First-principles data

1. L10 AuCu, (110) facet, film thickness 6.1 Å: DFT (PBE) N(E) within ~0.2 eV of EF 0.317 states/eV per atom
2. BaSrF4 (space group No. 129), (100) facet, film thickness 6.3 Å: DFT (PBE) (remark: doubtful: it includes the strain energy of another functional's geometry) surface energy 0.47 J/m^2
3. HfZrN2 (space group C2/m), (010) surface, 4.8 Å film: DFT (PBE) average nearest-neighbor distance ⟨dNN⟩ 2.115 angstrom, vertical distance between the film's topmost and bottommost nuclei 3.029 angstrom, smallest interatomic separation 2.050 angstrom
4. TaWMoP3 (space group P3m1), neutral O interstitial, 24-atom cell, from the pure elements: DFT (PBE) (remark: doubtful: it includes the strain energy of another functional's geometry) defect formation enthalpy ΔHf 2.13 eV
5. K2Pb3P (space group No. 166): r2SCAN meta-GGA (remark: doubtful: the cell and its end members may not have kept one structure) ΔE_mix vs. Fd-3m KPb2 and Fd-3m KP2 -45.81 meV atom⁻¹
6. Pt6GeSi5 (space group No. 6): DFT (PBE) V/N 15.1 Å3/atom
7. GeSb2Se2Te2 (space group No. 160): rVV10 (remark: doubtful: it includes the strain energy of another functional's geometry) ΔEf -0.14 eV/atom
8. spinel Zn2SnO4 (space group No. 227), neutral v_{Sn}, cell size N_atoms = 28: DFT (PBEsol) net spin magnetization integrated over the cell 4.001 μB, max. atomic spin moment ms 0.583 μB
9. Mo3Sb7 (space group No. 229), Ge_{Sb} (7-fold site), 1 in every 28 substituted: DFT (PBEsol) (remark: doubtful) N(E) within ~0.4 eV of EF 0.728 states/eV per atom
10. AgBiS2 (space group No. 166), (11-20) facet, film thickness 6.2 Å: DFT (PBEsol) surface energy 0.39 J/m^2
11. Sn2Ge2Se2STe (space group No. 6): DFT-LDA me* 0.29 m₀
12. Zr3TaC4 (space group No. 166), neutral v_{Zr} (site 2 of 2), cell size N_atoms = 32: r2SCAN meta-GGA mean outward relaxation of the nearest neighbours around the defect 0.097 angstrom, largest host-atom relaxation distance 0.100 angstrom